First-principles data

* Al4As2InSb3 (Cm): DFT-r2SCAN heat of formation -0.4 eV atom⁻¹